formula; symmetry; method; remark; enthalpy of formation [eV per atom]; lab value
orthorhombic TaZrHf2O8; Pmm2, no. 25; SevenNet-0 (machine-learned potential); -; -3.2; -
hexagonal CoP; P63/mmc, no. 194; PET-OMat-S (machine-learned potential); -; -0.5; CoP (rhomb, Pnma): formation enthalpy -125.5 kJ/mol (298 K)
Ni5Zn4Si; P4/mmm; GGA-PBE; -; -0.3; -
orthorhombic In2SbAs; Pmm2, no. 25; GGA-PBEsol; doubtful: it includes the strain energy of another functional's geometry; -0.1; -
trigonal Ga3InSb3As; P3m1, no. 156; LDA; -; -0.1; -
ZrWN; P4/nmm; WC; -; -0.3; -
cubic TaRuLaNaO6; F-43m, no. 216; GGA-PBEsol; -; -2.4; -
tetragonal B2NP; P-4m2, no. 115; PET-OMAD-S (machine-learned potential); -; -0.4; -
rhombohedral Co3FeS8; R-3, no. 148; WC; doubtful: it includes the strain energy of another functional's geometry; -0.6; -
hexagonal PbMgLi2; P63/mmc, no. 194; MACE-MPA-0 (machine-learned potential); -; -0.2; -
orthorhombic GaNi2Tb2Tm4; Immm, no. 71; GGA-PBE; -; -0.4; -
tetragonal SrKI3; P4/mbm, no. 127; GGA-PBE; -; -1.7; -